Within r2SCAN, the (11-20) surface of wurtzite SiGe (P63mc) (9.9 Å film, hydrogen-capped) (remark: doubtful: it includes the strain energy of another functional's geometry) is found to have a surface energy γ relative to the bulk crystal and gas-phase H2 of 0.254 J m⁻².
The (100) surface of ordered PbSe0.8Te0.2 (No. 12) (film thickness 18.9 Å) was studied in PBE, where its calculated lowest direct bandgap equals 0.524 eV.
Within vdW-DF-C09, Mo2SSe7Sn2 (No. 156) is found to have a DOS near E_F (about ±0.4 eV) of 0.368 states/eV per atom.
The (100) surface of orthorhombic Cu2GeSe3 (No. 44) (film thickness 6.0 Å) was studied in PBEsol, where its ⟨d_NN⟩ equals 2.347 Å, its slab thickness between the outermost nuclei equals 4.481 Å and its minimum interatomic distance equals 2.321 Å.
The (010) surface of ordered Sc0.75In0.25N (No. 12) (film thickness 8.1 Å) was studied in PBE, where its ⟨d_NN⟩ equals 2.157 Å, its slab thickness between the outermost nuclei equals 6.514 Å and its minimum interatomic distance equals 2.053 Å.
Sb replacing Ta in Se4SnTa (No. 164) (sublattice concentration 1/4) was studied in PET-OMat-S (machine-learned potential) (remark: doubtful: it includes the strain energy of another functional's geometry), where its substitution energy E_sub equals 1.22 eV.
The (010) surface of CoFe3NiPd (No. 38) (film thickness 3.6 Å) was studied in AM05, where its DOS near E_F (about ±0.2 eV) equals 1.114 states/eV per atom, its DOS spin polarization near E_F equals -65.83 % and its largest local spin magnetic moment μ_spin equals 2.986 μ_B.
BInP2 (No. 160) was studied in r²SCAN+SOC (remark: doubtful: it includes the strain energy of another functional's geometry), where its ΔH_f equals 0.07 eV per atom.